DFT results

| Formula | Space group | System | Method | Remark | Result |
|---|---|---|---|---|---|
| amorphous GeSe | - | reaction Ge-Se + HF → Ge-F + H-Se of one molecule with one Ge-Se bond, at one 2.4 Å bond picked as typical, with the attacked Ge bonded to 4 Se, and the leaving Se to 2 Ge at an angle of 98° to the bond, before the molecule comes | r2SCAN+rVV10 | a learned potential made the glass | Bader charge on the attacked Ge atom 0.94 e; Bader charge of the leaving selenium -0.54 e |
| the reaction Ir(EtCp)(cod)* → Ir(cyclo[C(CHCH3)CHCHCHCH])(cod)* + H* on Ir(211) precovered with 7.7 O per nm² | - | 1.82 nm² cell, cod: 1,5-cyclooctadiene | r2SCAN+rVV10//rev-vdW-DF2 | the same calculation in rev-vdW-DF2 missed its lab check on clean surfaces' barriers | forward activation barrier from the adsorbed reactant 1.35 eV |
| GaN (gallium nitride) | - | calcium atom occupying a gallium lattice site paired with a lithium atom occupying a gallium lattice site, charge -2, spin 1/2, about Cs symmetry, nucleus: Ca with 5 N at 2.19 to 2.93 Å, part of the defect, 2.19 Å from the atom with the most spin | hybrid DFT (HSE06) | the isotropic part lacks core polarization | principal ⁴³Ca hyperfine coupling smallest in magnitude -18.5 MHz; ⁴³Ca principal hyperfine constant A2 (middle in magnitude) -18.7 MHz; Ca-43 hyperfine principal value with the largest modulus -39.0 MHz |
| 3C-SiC(001) 2×1 covered by H | - | neutral Al atom on Si's site, slab model with a 1.52 nm² lateral cell | r2SCAN+rVV10 | a carrier lies partly on the slab's underside | average length of the bonds to the host lattice formed by aluminum in the topmost atomic plane 2.23 angstrom; mean nearest-neighbour Al–host distance in the third atomic layer, between dimer rows 1.98 angstrom; mean bond length of Al to its host neighbors in the third layer below a dimer row 2.45 angstrom; ⟨d(Al–host)⟩, layer 9 2.19 angstrom; mean nearest-neighbour Al–host distance in the top atomic layer at a site bared of its H 2.40 angstrom |
| the gas-phase reaction CoCp(CO)2 + SiH(OSiH3)3 → CoH(CO)2 + Si(OSiH3)3(cyclo[CHCHCHCHCH]) | - | second reactant: a molecular model of a hydride; surface modeled: silica | ωB97M-V//ωB97X-D3(BJ) | - | Eckart tunneling correction factor at 100 °C for the highest transition state on the triplet path 1; Eckart tunneling correction factor at 200 °C for the highest transition state on the triplet path 1; Eckart tunneling correction factor at 300 °C for the highest transition state on the triplet path 1; Eckart tunneling correction factor at 400 °C for the highest transition state on the triplet path 1 |
| bare diamond(100), with symmetric dimers (2×1) | - | Si atom (in C2H6ClSi; bonded to 2 C and Cl, and to C of the surface) of reacted SiMe3Cl (split into C2H6ClSi (on C) and CH3 (on C)), adsorption density 0.99 nm⁻² | r2SCAN ΔSCF on r2SCAN+rVV10 geometries | not checked against measurements; other products may be lower | Si 2p3/2 core-level shift with respect to Si bound to 3 C and Cl in gaseous trimethylchlorosilane -0.24 eV; initial-state Si 2p3/2 binding energy shift vs. Si bonded to 3 C and Cl in gas-phase SiMe3Cl 1.33 eV; final-state (screening) part of the Si 2p3/2 shift relative to Si bonded to 3 C and Cl in gaseous SiMe3Cl -1.57 eV |
| Si-N bond breaking by H2O (NH3-assisted, aqueous, Si3N4 cluster model Si(NH2)F2-NHSiH3) | - | 3 additional explicit water molecules, 1 M etchant, associative mechanism | ωB97M-V/SMD//B3LYP-D4 | this method missed its lab check | Gibbs free energy of the reactant complex relative to the separated reactants at 25 °C 29.6 kJ/mol; G(TS1) − G(separated reactants) for Si–O bond formation with H transfer at 25 °C 41.3 kJ/mol; relative free energy ΔG of the adduct IM1 at 25 °C (separated reactants taken as zero) -7.2 kJ/mol; Gibbs free energy change from the isolated reactants to the second transition state (hydrogen transfer) at 25 °C -3.2 kJ/mol; G(INT2, adduct) − G(separated reactants) at 25 °C -27.2 kJ/mol; G(TS3, Si-O forming) − G(separated reactants) at 25 °C 10.5 kJ/mol |
| rock-salt MgO with 2 Cd for Mg in 16 formula units | - | one quasi-random cell, stress-free, space group Fmmm, pseudocubic axes a ≤ b ≤ c | DFT (LDA) | the same calculation in r2SCAN+rVV10 missed its lab check | soft-mode frequency ωs in the a direction 313 cm-1; wavenumber of the soft transverse optical phonon polarised along b 313 cm-1; soft TO mode frequency for E ∥ c 302 cm-1; fractional soft-mode contribution to ε_ion along a 0.18; relative contribution of the soft mode to the lattice dielectric constant along b 0.18; soft-mode fraction of the ionic dielectric constant along c 0.24 |
| wurtzite AlN with Ca on 12.5% of the cation sites and Sn on 12.5% of the cation sites | - | stress-free, one quasi-random Al36Ca6Sn6N48 cell, uniform polarization reversal through the layered hexagonal structure | DFT (PBEsol) | not checked against measurements | activation barrier for ferroelectric switching 204.4 meV per formula unit; reaction energy of polarization switching, E_final − E_initial, without dopant rearrangement -9.2 meV per formula unit; ½ΔP on switching, c-axis component 122.0 μC/cm2 |
| HfO2 (hafnia) | Pca2_1, #29 | aluminum atom occupying a hafnium lattice site paired with a nitrogen atom occupying an oxygen lattice site, charge +3, spin 1/2, on the O site with 3 Hf at a mean 2.10 Å, about C1 symmetry, nucleus: Hf with 7 O at 2.09 to 2.25 Å, 3.17 Å from the atom with the most spin | DD-PBE0 on HSE06 geometries | the electron may be partly the host's own | spin-up minus spin-down electron count in the atom's Voronoi cell 0.005 electrons |
| WSe2, 6 layers, stacked AbA BcB CaC BcB AbA BcB | - | site order: bottom to top, uppercase = anion | rev-vdW-DF2 | not checked against measurements | lattice parameter fixed to that of the isolated monolayer 3.299 angstrom; electrostatic potential offset between vacuum plateaus (top minus bottom) -53.5 mV; out-of-plane 2D polarization (positive upward) -0.474 pC/m |
| otherwise H-covered InN(000-1) | - | reaction CH3* → CH3(g) (desorption of a radical) at a surface N atom, H on three top atoms in four, a neighbouring N bears H, 1.30 nm² cell | r2SCAN+rVV10 | not checked against measurements | desorption reaction energy 3.52 eV |